{"formula": "AlTiRh2", "sg": "I4/mmm, No. 139", "xc": "DFT-r2SCAN", "reflectance at 450 nm [%]": 48, "reflectance at 550 nm [%]": 48, "reflectance at 633 nm [%]": 47, "reflectance at 650 nm [%]": 47}
{"formula": "SrMg2Zn3", "sg": "Cmcm", "xc": "DFT-r2SCAN", "unscreened intraband plasma energy [eV]": 4.20, "minimum Drude plasma frequency over polarization directions [eV]": 3.92, "lowest plasmon energy [eV]": 10.92, "plasmonic figure of merit −ε′/ε″ at 633 nm": 0.65, "total solar absorptance of an opaque surface [%]": 28, "luminous transmittance of a 10 nm thick film [%]": 22}
{"formula": "RuTaLa", "sg": "P4/nmm, No. 129", "xc": "DFT-r2SCAN", "electric field gradient Vzz at La [×10²¹ V/m²]": 0.37, "(Vxx − Vyy)/Vzz at the La site": 0.00, "La NQCC (absolute value) [MHz]": 1.84, "highest La NQR frequency [MHz]": 0.395, "electric field gradient Vzz at Ta [×10²¹ V/m²]": 19.6, "(Vxx − Vyy)/Vzz at the Ta site": 0.00}
{"formula": "Ga3In8Ba3", "sg": "C2/m, No. 12", "xc": "DFT-r2SCAN", "enthalpy of formation [eV atom⁻¹]": -0.44}
{"formula": "BiPtSr", "sg": "I41md, No. 109", "xc": "r²SCAN+rVV10", "theoretical electronic band gap [eV]": 0.00}
{"formula": "InZn2RhBa", "sg": "P4/mmm, No. 123", "xc": "DFT-r2SCAN", "electric field gradient Vzz at Zn [×10²¹ V/m²]": -12.6, "(Vxx − Vyy)/Vzz at the Zn site": 0.02, "Zn NQCC (absolute value) [MHz]": 37.0, "highest Zn NQR frequency [MHz]": 11.1, "electric field gradient Vzz at In [×10²¹ V/m²]": -31.5, "(Vxx − Vyy)/Vzz at the In site": 0.00}
{"formula": "Ga5Zn4Mg2", "sg": "Immm, No. 71", "xc": "DFT-r2SCAN", "density of electronic states at εF [per eV per atom]": 0.33}
{"formula": "Ga2RhLa2", "sg": "C2/m, No. 12", "xc": "DFT-r2SCAN", "remark": "metallic, and in good metals electrons carry most of the heat", "bulk-to-shear modulus ratio": 3.01, "longitudinal sound velocity [km/s]": 3.66, "speed of sound (transverse waves) [km/s]": 1.76, "Debye-averaged speed of sound [km/s]": 1.98, "Debye temperature (ΘD) [K]": 202, "minimum lattice thermal conductivity κ_min [W m-1 K-1]": 0.47}
{"formula": "InPtLa", "sg": "P-62m, No. 189", "xc": "DFT-r2SCAN", "La 5d electron count per atom (filled states)": 2.1, "normalized first moment of the occupied La 5d projected density of states about EF [eV]": -2.55, "La 4f electron count per atom (filled states)": 0.2, "normalized first moment of the occupied La 4f projected density of states about EF [eV]": -1.92, "Pt 5d electron count per atom (filled states)": 8.9, "normalized first moment of the occupied Pt 5d projected density of states about EF [eV]": -3.30}
{"formula": "C12H10N2S2", "sg": "P21", "xc": "r²SCAN+rVV10", "theoretical smallest valence-to-conduction band separation at the same k-point [eV]": 2.53}
{"formula": "ordered Ta1.5Nb1.5Rh", "sg": "Pmm2, No. 25", "xc": "DFT-r2SCAN", "C_abs/V of a small sphere in water (400–700 nm) [μm²/μm³]": 9.3, "C_abs/V of a small sphere in water (700–1350 nm) [μm²/μm³]": 2.8}
{"formula": "Y4CTe2S", "sg": "P2/m", "xc": "DFT-r2SCAN", "single-crystal elastic constant C11 [GPa]": 146, "single-crystal elastic constant C12 [GPa]": 37.6, "single-crystal elastic constant C13 [GPa]": 51.8, "single-crystal elastic constant C22 [GPa]": 156, "single-crystal elastic constant C23 [GPa]": 52.6, "single-crystal elastic constant C33 [GPa]": 151}
{"formula": "IrS2O8", "sg": "C2/m, No. 12", "xc": "r²SCAN+rVV10", "bandgap pressure coefficient αP [meV/GPa]": -64.2, "theoretical volume deformation potential of the band gap aV [eV]": 1.11, "theoretical rate of change of the minimum vertical gap with the natural logarithm of volume [eV]": 1.11, "d(log moment)/d(log volume)": 0.07, "K [GPa]": 17.3}
{"formula": "V2KSbO8", "sg": "C2/m, No. 12", "xc": "r²SCAN shifted to the HSE06 gap", "n(0)": 1.84, "electronic dielectric constant": 3.40, "589 nm refractive index": 1.89, "Δn(λ → ∞)": 0.113, "Δn(589 nm)": 0.119, "Abbe number": 27}
{"formula": "PdNb2Te6", "sg": "C2/m, No. 12", "xc": "r²SCAN+rVV10", "Te 5p electron count per atom (filled states)": 4.1, "normalized first moment of the occupied Te 5p projected density of states about EF [eV]": -3.02}
{"formula": "NH4Y(SO4)2·H2O", "sg": "P21/c, No. 14", "xc": "DFT-r2SCAN", "K [GPa]": 39.3}